amorphous oxide of Ga and Zn in the atomic ratio 1:5, Zn atom (bonded to 4 O and 1 H; to 4 O without the defect; 1.74 Å from the defect) at interstitial H (charge -1; as H on metal; nearest metals Zn at 1.7 Å, Zn at 1.7 Å, Zn at 2.2 Å, Zn at 2.8 Å and Zn at 3.4 Å) by r²SCAN (remark: not checked against measurements; a learned potential made the glass; usually not the lowest form at this charge; without the cell's charged background, about 0.2 eV higher per unit of positive charge; with the core hole its sign may differ) => initial-state chemical shift of the Zn 1s binding energy from its mean in the defect-free film -0.40 eV, change in the atom's initial-state Zn 1s binding energy on introducing the defect -0.07 eV
amorphous oxide of In and Zn in the atomic ratio 1:2, Zn atom (bonded to 5 O; to 6 O without the defect; 3.41 Å from the defect) at interstitial H (charge -1; as a hydroxyl; nearest metals Zn at 2.2 Å, Zn at 2.4 Å, Zn at 2.5 Å, Zn at 2.5 Å and Zn at 2.6 Å) by r²SCAN (remark: not checked against measurements; a learned potential made the glass; it may ionize in a larger cell; metals trap two of the electrons, and in HSE06 such forms are almost never as stable as charge +1; includes a lasting rearrangement of the glass; without the cell's charged background, about 0.2 eV higher per unit of positive charge; with the core hole its sign may differ) => initial-state chemical shift of the Zn 1s binding energy from its mean in the defect-free film 0.36 eV, change in the atom's initial-state Zn 1s binding energy on introducing the defect 0.40 eV
non-crystalline In–Ga–Zn oxide with [In]:[Ga]:[Zn] = 1:3:6, Zn atom (bonded to 4 O; 3.57 Å from the defect) at an O vacancy holding one H (charge +1; as H on metal; the missing O was bonded to 1 Ga and 3 Zn; nearest metals Zn at 1.8 Å, Zn at 1.8 Å, Zn at 2.7 Å, Zn at 2.9 Å and Ga at 2.9 Å) by r²SCAN (remark: not checked against measurements; a learned potential made the glass; includes a lasting rearrangement of the glass; without the cell's charged background, about 0.2 eV higher per unit of positive charge; with the core hole its sign may differ) => initial-state chemical shift of the Zn 1s binding energy from its mean in the defect-free film -0.28 eV, change in the atom's initial-state Zn 1s binding energy on introducing the defect 0.12 eV
amorphous In-Zn oxide (In:Zn = 1:5), Zn atom (bonded to 4 O; 3.85 Å from the defect) (the lower in shift of 2 such) at two interstitial H from a split H2 (charge 0; as one H on metal and a hydroxyl; the metals nearest to either H are Zn at 1.6 Å, Zn at 2.4 Å, Zn at 2.5 Å, In at 2.6 Å and In at 2.7 Å) by r²SCAN (remark: not checked against measurements; a learned potential made the glass; includes a lasting rearrangement of the glass; with the core hole its sign may differ) => initial-state chemical shift of the Zn 1s binding energy from its mean in the defect-free film 0.18 eV, change in the atom's initial-state Zn 1s binding energy on introducing the defect 0.03 eV
amorphous In-Ga-Zn oxide (In:Ga:Zn = 2:1:3), Zn atom (bonded to 4 O; 3.75 Å from the defect) at an O vacancy holding two H (charge +2; as one H on metal and a hydroxyl; the missing O was bonded to 2 In and 2 Zn; nearest metals In at 2.1 Å, In at 2.2 Å, Zn at 2.6 Å, Zn at 3.1 Å and Zn at 3.2 Å) by r²SCAN (remark: not checked against measurements; a learned potential made the glass; without the cell's charged background, about 0.2 eV higher per unit of positive charge; with the core hole its sign may differ) => initial-state chemical shift of the Zn 1s binding energy from its mean in the defect-free film 0.11 eV, change in the atom's initial-state Zn 1s binding energy on introducing the defect 0.12 eV
amorphous In-Zn oxide (In:Zn = 1:3), Zn atom (bonded to 4 O; 3.46 Å from the defect) at interstitial H (charge -1; as H on metal; nearest metals Zn at 1.6 Å, Zn at 1.7 Å, Zn at 2.7 Å, In at 2.9 Å and Zn at 3.2 Å) by r²SCAN (remark: not checked against measurements; a learned potential made the glass; usually not the lowest form at this charge; includes a lasting rearrangement of the glass; without the cell's charged background, about 0.2 eV higher per unit of positive charge; with the core hole its sign may differ) => initial-state chemical shift of the Zn 1s binding energy from its mean in the defect-free film -0.18 eV, change in the atom's initial-state Zn 1s binding energy on introducing the defect -0.10 eV
non-crystalline In–Ga–Zn oxide with [In]:[Ga]:[Zn] = 1:3:2, Zn atom (bonded to 5 O; 3.90 Å from the defect) at an O vacancy with one H 3.6 Å away (charge -1; as H on metal; the missing O was bonded to 1 Ga and 3 Zn; the metals nearest to the vacant site are Zn at 1.2 Å, Ga at 1.6 Å, Zn at 2.4 Å, Ga at 3.0 Å and Ga at 3.5 Å) by r²SCAN (remark: not checked against measurements; a learned potential made the glass; metals trap two of the electrons, and in HSE06 such forms are almost never as stable as charge +1; without the cell's charged background, about 0.2 eV higher per unit of positive charge; with the core hole its sign may differ) => initial-state chemical shift of the Zn 1s binding energy from its mean in the defect-free film 0.27 eV, change in the atom's initial-state Zn 1s binding energy on introducing the defect 0.13 eV
amorphous In-Ga-Zn oxide (In:Ga:Zn = 2:1:2), Zn atom (bonded to 4 O; 3.94 Å from the defect) at an O vacancy with one H 2.2 Å away (charge -1; as H on metal; the missing O was bonded to 3 In and 1 Ga; the metals nearest to the vacant site are Ga at 1.6 Å, In at 2.2 Å, In at 2.5 Å, In at 2.5 Å and Ga at 3.4 Å) by r²SCAN (remark: not checked against measurements; a learned potential made the glass; it may ionize in a larger cell; metals trap two of the electrons, and in HSE06 such forms are almost never as stable as charge +1; without the cell's charged background, about 0.2 eV higher per unit of positive charge; with the core hole its sign may differ) => initial-state chemical shift of the Zn 1s binding energy from its mean in the defect-free film -0.39 eV, change in the atom's initial-state Zn 1s binding energy on introducing the defect 0.07 eV
amorphous Ga-Zn oxide (Ga:Zn = 1:2), Zn atom (bonded to 4 O; 3.62 Å from the defect) at interstitial H (charge -1; as a hydroxyl; nearest metals Ga at 2.3 Å, Zn at 2.4 Å, Ga at 2.6 Å, Ga at 2.7 Å and Zn at 2.8 Å) by r²SCAN (remark: not checked against measurements; a learned potential made the glass; it may ionize in a larger cell; metals trap two of the electrons, and in HSE06 such forms are almost never as stable as charge +1; without the cell's charged background, about 0.2 eV higher per unit of positive charge; with the core hole its sign may differ) => initial-state chemical shift of the Zn 1s binding energy from its mean in the defect-free film 0.32 eV, change in the atom's initial-state Zn 1s binding energy on introducing the defect 0.12 eV
a-InGaZnO4 model prepared by cooling at 270 K/ps, Zn atom (bonded to 4 O; 3.86 Å from the defect) at an O vacancy holding one H (charge -1; as H on metal; the missing O was bonded to 1 In, 1 Ga and 2 Zn; nearest metals Ga at 1.7 Å, Zn at 1.9 Å, In at 2.1 Å, Zn at 2.2 Å and Zn at 3.4 Å) by r²SCAN (remark: not checked against measurements; a learned potential made the glass; metals trap two of the electrons, and in HSE06 such forms are almost never as stable as charge +1; without the cell's charged background, about 0.2 eV higher per unit of positive charge; with the core hole its sign may differ) => initial-state chemical shift of the Zn 1s binding energy from its mean in the defect-free film -0.18 eV, change in the atom's initial-state Zn 1s binding energy on introducing the defect -0.11 eV
amorphous oxide of In and Zn in the atomic ratio 5:1, Zn atom (bonded to 4 O; to 5 O without the defect; 3.13 Å from the defect) at an O vacancy holding one H (charge +1; as H on metal; the missing O was bonded to 4 In; nearest metals In at 2.0 Å, In at 2.4 Å, In at 2.5 Å, In at 2.7 Å and Zn at 3.1 Å) by r²SCAN (remark: not checked against measurements; a learned potential made the glass; without the cell's charged background, about 0.2 eV higher per unit of positive charge; with the core hole its sign may differ) => initial-state chemical shift of the Zn 1s binding energy from its mean in the defect-free film 0.18 eV, change in the atom's initial-state Zn 1s binding energy on introducing the defect -0.07 eV